DFT results

Ba4TcO6 (I4/mmm); r²SCAN; incompressibility 99 GPa
Ir₂TaGa (P4/mmm); r²SCAN; shear modulus 82 GPa; modulus of elasticity 224 GPa
Sr2Zr3N5 (P21/m); GGA-PBEsol; net magnetization 0.00 μ_B/atom
Co₂SiP(111̄) surface (C2/m), spin-paired calculation; r²SCAN; γ_surf 1.65 J/m^2
LiPb₄GdTh₆Cl₃₆ (P3̄); HSE; theoretical band gap Eg 4.95 eV
ScHfN₂(101̄0) surface (P6₃/mmc); r²SCAN; γ_surf 1.80 J/m^2
Ga₃₁SbAs₈P₂₄(011̄2) surface (R3m); r²SCAN; γ_surf 0.73 J/m^2
Ba₂Cu₃Ag₁₄(011̄2) surface (R3̄m); r²SCAN; γ_surf 0.87 J/m^2
Zn2SiO4 (I-42d), (110) surface; r²SCAN (remark: about 1.9 eV less on a face of like energy); semi-local DFT ionization potential (IP) 8.68 eV; electron affinity Eea calculated with a semilocal XC functional 5.28 eV
Hf₅PbSnB₈(0001) surface (P3m1); r²SCAN; γ_surf 0.32 J/m^2
LiAgZn₄Al₂O₈(010) surface (Pc); r²SCAN; γ_surf 1.01 J/m^2
Ac4AsP3 (Pm-3m); r²SCAN+rVV10; volumetric mass density 7.07 g/cm^3; decomposition energy ΔEd (compound minus competing phases) 4 meV/atom; E_coh 5.38 eV/atom
MnNb35N18 (Cm); r²SCAN; maximum on-site magnetic moment 3.39 μB; μ0M 0.00 T; magnitude of the spin polarisation P at the Fermi energy 0.00 %; energy change from FM to the most stable non-FM ordering -7 meV per magnetic atom
CoTa₂F₁₂·2H₂O (P1̄); r²SCAN+rVV10; volumetric mass density 4.75 g/cm^3; decomposition energy ΔEd (compound minus competing phases) 4 meV/atom; E_coh 4.91 eV/atom
Lu₂NiSn₆(010) surface (Cmmm), spin-paired calculation; r²SCAN; γ_surf 0.87 J/m^2
Li₃Ba₄CuAs₄ (P6₃/mmc); r²SCAN; shear modulus 31 GPa; modulus of elasticity 75 GPa
CsCu5O3 (R-3m), (0001) surface; r²SCAN+U+rVV10 (remark: may be polar); γ_surf 0.80 J/m^2
ordered ScTe₀.₅Se₀.₅ (R3m); r²SCAN; incompressibility 78 GPa
La₂NdAlBr₃ (P4/mmm); r²SCAN+rVV10; average volume per atom 32.4 Å^3/atom
NaY11Zr3TcO24 (P1); r²SCAN (remark: the magnetic order is undecided); maximum on-site magnetic moment 2.97 μB; μ0M 0.10 T; energy change from FM to the most stable non-FM ordering 0.0 meV per magnetic atom
ZrSn₂(111) surface (Cmcm); r²SCAN; γ_surf 0.92 J/m^2
MnFeAl₁₂ (Amm2); r²SCAN; shear modulus 71 GPa; modulus of elasticity 173 GPa
MgPdTeO₆ (P321); r²SCAN; shear modulus 87 GPa; modulus of elasticity 221 GPa
Zr₅Ru₄ (Im3̄m); a learned potential, on a structure that the potential relaxed and DFT didn't; volume of the MLFF-optimized structure without DFT optimization 17.68 Å^3/atom; energy of formation ΔEf from a machine-learned interatomic potential at the geometry optimized with that potential rather than DFT -0.545 eV/atom; ML-potential decomposition energy (negative if stable, structure relaxed by the potential and not by DFT) 85 meV/atom
CsHf₆SnN₉ (P3); a learned potential, on a structure that the potential relaxed and DFT didn't; volume of the MLFF-optimized structure without DFT optimization 16.77 Å^3/atom; energy of formation ΔEf from a machine-learned interatomic potential at the geometry optimized with that potential rather than DFT -1.444 eV/atom; ML-potential decomposition energy (negative if stable, structure relaxed by the potential and not by DFT) 76 meV/atom
Cs7AsTe2 (Cm); r²SCAN+rVV10; ΔHf -0.93 eV/atom
Sr₃As₄ (Fdd2); r²SCAN+rVV10; ΔHf -1.16 eV/atom
Ru2GaAl (Fm-3m), (311) surface; r²SCAN; γ_surf 2.55 J/m^2
Li₃CaYSiN₄ (C2/m); DD-r²SCANH with spin-orbit coupling; theoretical band gap Eg 3.29 eV
Rb₂NpO₄ (I4/mmm); r²SCAN; volumetric mass density 6.02 g/cm^3; decomposition energy ΔEd (compound minus competing phases) -122 meV/atom; E_coh 5.17 eV/atom
Cr₂₂VReO₇₂ (Pm); r²SCAN+rVV10; ΔHf -1.67 eV/atom
ErAuO₂ (R3̄m); HSE (remark: 4f levels left out); theoretical band gap Eg 3.54 eV